formula & system & theory & remark & result \\
\hline
amorphous indium gallium zinc oxide with an atomic ratio of In:Ga:Zn = 2:1:3 & O atom (bonded to 3 In; to 3 In and 1 Zn without the defect; 3.38 Å from the defect) at interstitial H (charge -1; as a hydroxyl; nearest metals Zn at 2.5 Å, Zn at 2.5 Å, Zn at 2.6 Å, In at 2.7 Å and In at 2.7 Å) & DFT (r2SCAN) & such values missed their lab check; a learned potential made the glass; metals trap two of the electrons, and in HSE06 such forms are almost never as stable as charge +1; includes a lasting rearrangement of the glass & C_Q (e²qQ/h) of ¹⁷O 4.05 MHz; EFG tensor asymmetry 0.34 \\
amorphous InGaZnO$_{4}$ generated with a cooling rate of 270 K/ps & O atom (bonded to 1 In and 2 Zn at 1.91 to 2.07 Å), quenched structure 4, no defects & LAK on r2SCAN geometries & such values missed their lab check; a learned potential made the glass & C_Q (e²qQ/h) of ¹⁷O 4.29 MHz \\
amorphous In-Zn oxide (In:Zn = 1:3) & O atom (bonded to 4 Zn; 3.76 Å from the defect) at interstitial H (charge -1; as a hydroxyl; nearest metals Zn at 2.2 Å, Zn at 2.3 Å, Zn at 2.4 Å, Zn at 2.6 Å and In at 2.8 Å) & HSE06 on r2SCAN geometries & such values missed their lab check; a learned potential made the glass; it may ionize in a larger cell; metals trap two of the electrons, and in HSE06 such forms are almost never as stable as charge +1 & C_Q (e²qQ/h) of ¹⁷O 2.24 MHz \\
amorphous In-Ga-Zn oxide (In:Ga:Zn = 10:1:1) & O atom (bonded to 2 In and 1 Ga; 2.41 Å from the defect) at interstitial H (charge +1; as a hydroxyl; nearest metals In at 2.6 Å, In at 2.7 Å, In at 2.7 Å, Ga at 2.9 Å and In at 3.0 Å) & LAK on r2SCAN geometries & such values missed their lab check; a learned potential made the glass; the sign means little, as η is near 1 & C_Q (e²qQ/h) of ¹⁷O 3.58 MHz \\